crystal  case  theory  remark  result
bare Si0.5Ge0.5(100), with buckled dimers (p(2×2))  etch step (*Ge)(*GeF)(*Si)SiF → (*Ge)(*Si)SiF2 + *Ge (F moving from its neighbour; once the site has reacted with 1 F2), 1.22 nm² cell  r2SCAN+rVV10  one random arrangement of the alloy  ΔZPE‡ -0.02 eV; zero-point correction to the reaction energy 0.00 eV
Ge(111):H (1 H per top Ge)  etch step (*Ge)GeH2(OH) + HCl(g) → *GeH + GeH2Cl(OH)(g) (HCl breaking the last Ge-Ge back bond), 1.25 nm² cell  r2SCAN+rVV10  -  ΔE_ZPE, adsorbed reactant to TS -0.06 eV; ZPE correction to ETS (referenced to the separated reactants) -0.02 eV; ZPE correction to E_ads (before reaction) 0.04 eV; zero-point energy correction to the reaction energy from separated reactants to separated products 0.04 eV
α-cristobalite SiO2(101) with 4.9 single silanols per nm²  reaction O-Zr(NEtMe)3* → O-ZrH(NEtMe)2* + MeN=CHMe (β-hydride elimination; following O-H* + Zr(NEtMe)4 → O-Zr(NEtMe)3* + HNEtMe; the grafted Zr is bonded to one O and one OH of the surface), 1.63 nm² cell  r2SCAN+rVV10  -  zero-point-energy contribution to the activation barrier -0.13 eV; ZPE correction to the reaction energy, to the separated products -0.20 eV
hydrogen-terminated 4H-SiC(0001) with one Si-H bond per top-layer Si atom  etch step (*C)2Si(OH)2 + H2O(g) + H2O(g) → (*C)Si(OH)3 + *CH + H2O(g) (H2O breaking the Si-C back bond, with a second H2O as the proton's relay; once the site has reacted with 1 H2O), 0.98 nm² cell  r2SCAN+rVV10  on the hexagonally stacked one of this polytype's two terraces  ΔE_ZPE, adsorbed reactant to TS -0.03 eV; ZPE correction to ETS (referenced to the separated reactants) 0.16 eV; zero-point energy correction to the co-adsorption energy of the two reactant molecules 0.19 eV; zero-point energy correction to the reaction energy from separated reactants to separated products 0.09 eV
(0001) surface of β-Si3N4 covered with NH2 (6.0 nm⁻²) and NH (6.0 nm⁻²)  reaction N-H* + Ti(OEt)4 → N-Ti(OEt)3* + EtOH (first ligand exchange), 1.50 nm² cell  r2SCAN+rVV10  -  change in zero-point energy from the adsorbed initial state to the transition state -0.13 eV; ΔZPE‡ relative to the separated reactants -0.09 eV; ZPE correction to E_ads (before reaction) 0.04 eV; zero-point energy correction to the reaction energy (separated reactants to separated products) -0.01 eV
clean GaAs(111)B(2×2) slab  reaction Zn(CH3)2(g) → ZnCH3* + CH3* (dissociative adsorption) at two atoms of one trimer (bare As and bare As), 1.66 nm² cell  r2SCAN+rVV10  -  change in activation energy on including ZPE, with the adsorbed state as the initial state -0.03 eV; zero-point correction to ETS, with the separated reactants as the zero of energy 0.02 eV; ΔZPE_ads before reaction 0.04 eV; zero-point vibrational energy (ZPVE) correction to the reaction energy of the product relative to the separated reactants 0.07 eV
Si (001) 2x1 (clean surface)  reaction B(CH3)3(g) → B(CH3)2* + CH3* (dissociative adsorption; the two halves go to the two atoms of one dimer) at whichever two nearby dimer atoms give the lowest path (bare Si and bare Si), 2.36 nm² cell  r2SCAN+rVV10  -  change in zero-point energy from the adsorbed initial state to the transition state -0.01 eV; ΔZPE‡ relative to the separated reactants 0.02 eV; ZPE correction to E_ads (before reaction) 0.03 eV; zero-point energy correction to ΔE_rxn (separated reactants → product) 0.02 eV
hydroxylated monoclinic ZrO2(001), with 7.5 bridging OH per nm²  reaction O-H* + SiH3(NiPr2) → O-SiH3* + HNiPr2 (first ligand exchange), 1.07 nm² cell  r2SCAN+rVV10  other bonds change too; the saddle may be that of another motion  zero-point correction to the activation barrier (from an intermediate) -0.05 eV; ΔZPE‡ relative to the separated reactants 0.04 eV
hydroxylated monoclinic HfO2(-111), with 2.3 terminal OH and 2.3 bridging OH per nm²  reaction O-H* + O-SiH2(NEt2)* → (O)2SiH2* + HNEt2 (later ligand exchange; following O-H* + SiH2(NEt2)2 → O-SiH2(NEt2)* + HNEt2; the grafted Si is bonded to one O of the surface), 1.31 nm² cell  r2SCAN+rVV10  other bonds change too  zero-point-energy contribution to the activation barrier -0.11 eV; ZPE correction to the reaction energy, to the separated products -0.03 eV
α-AlF3(01-12) carrying one AlF3 adspecies  ligand transfer F* + BCl3 → Cl* + BFCl2, which hands Cl to the added Al atom (originally bonded to 5 F; already with 2 Cl in place of as many F), 1.92 nm² cell  r2SCAN+rVV10  other bonds change too  ZPE(TS) − ZPE(adsorbed state) -0.02 eV; ZPE(TS) − ZPE(separated reactants) 0.01 eV
otherwise clean InN(11-20)  reaction NH3(g) + C2H5* → NH2* + C2H6(g) (exchange with a surface group; the molecule's H atom bonds to the surface group's C atom, and the rest of the molecule stays on the surface) at a surface In atom, a neighbouring N bears H, 1.40 nm² cell  r2SCAN+rVV10  -  change in activation energy on including ZPE, with the adsorbed state as the initial state -0.17 eV; zero-point correction to ETS, with the separated reactants as the zero of energy -0.06 eV; ΔZPE_ads before reaction 0.11 eV; zero-point energy correction to the reaction energy from the separated reactants to the separated products 0.03 eV
Cu(100) clean surface  reaction NH3 → NH2* + H* (dissociative adsorption), 1.01 nm² cell  r2SCAN+rVV10  -  change in activation energy on including ZPE, with the adsorbed state as the initial state -0.21 eV; zero-point correction to ETS, with the separated reactants as the zero of energy -0.11 eV; ΔZPE_ads before reaction 0.09 eV; zero-point vibrational energy (ZPVE) correction to the reaction energy of the product relative to the separated reactants -0.11 eV
bare wurtzite ZnO(10-10)  reaction TiCl3* → TiCl2* + Cl* (further dissociation; following TiCl4 → TiCl3* + Cl*; the grafted Ti is bonded to two O of the surface), 1.34 nm² cell  r2SCAN+rVV10  -  zero-point vibrational energy correction to the barrier height 0.00 eV; zero-point vibrational energy (ZPVE) correction to the reaction energy 0.02 eV